{"compound": "hydroxylated monoclinic ZrO2 (-111) surface with a bridging OH density of 4.5 nm⁻²", "system": "full inhibitor layer of (dimethylamino)trimethylsilane (bound by SiMe3(NMe2) + H* → SiC3H9* + C2H7N), grafting density 3.0 molecules/nm², 1.33 nm² simulation cell", "method": "r²SCAN+rVV10", "remark": "this method missed its lab check on layers' densities and losses", "mean reaction energy per molecule [eV]": -1.03, "reaction energy of putting back the most weakly held molecule [eV]": -0.95}
{"compound": "amorphous SiO2 with 4.1 OH/nm²", "system": "full inhibitor layer of aniline (bound by aniline + OH* → C6H6N* + H2O), grafting density 3.4 molecules/nm², 1.45 nm² simulation cell", "method": "ωB97M-V//r²SCAN+rVV10", "remark": "r2SCAN+rVV10 missed its lab check on layers' densities and losses; one patch of a glass that a learned potential made; the full layer is unfavourable at 200 °C and 100 Pa; the slab has a lower form; this layer may not form", "mean reaction energy per molecule [eV]": 0.08, "reaction energy of putting back the most weakly held molecule [eV]": 0.14}
{"compound": "amorphous HfO2 bearing 6.7 fluorine atoms per square nanometer", "system": "full inhibitor layer of aniline (bound by aniline → aniline*), grafting density 3.3 molecules/nm², 1.19 nm² simulation cell", "method": "r²SCAN+rVV10", "remark": "this method missed its lab check on layers' densities and losses; one patch of a glass that a learned potential made; the slab has a lower form", "mean reaction energy per molecule [eV]": -1.43, "reaction energy of putting back the most weakly held molecule [eV]": -1.05}
{"compound": "clean (0001) surface of ruthenium", "system": "full inhibitor layer of diethyl sulfide (bound by Et2S → C2H5S* + C2H5*), grafting density 2.5 molecules/nm², 1.57 nm² simulation cell", "method": "rev-vdW-DF2//r²SCAN+rVV10", "remark": "r2SCAN+rVV10 missed its lab check on layers' densities and losses; this form may be reached only by further steps", "mean reaction energy per molecule [eV]": -2.60, "reaction energy of putting back the most weakly held molecule [eV]": -2.46}